Computed values

r²SCAN run on BaZrSnO5 in Imm2 finished: theoretical electronic band gap = 1.63 eV
r²SCAN run on AlYB4 in P4/mmm finished: theoretical electronic band gap = 0.00 eV
HSE06 run on MgBaNa2I6 in R3 finished: theoretical electronic band gap = 4.51 eV
r²SCAN run on infinite-layer NiLaO2 finished: theoretical electronic band gap = 0.00 eV
HSE06 run on Mg6SiO8 in Fm-3m finished: theoretical electronic band gap = 6.84 eV
r²SCAN run on TlLiGe7 in P-43m finished: theoretical electronic band gap = 0.00 eV
HSE06 run on CrNbLiB6 in P63/mmc finished: theoretical electronic band gap = 0.00 eV
r2SCAN+rVV10 run on Mn3P2 in P42/nmc finished: theoretical electronic band gap = 0.38 eV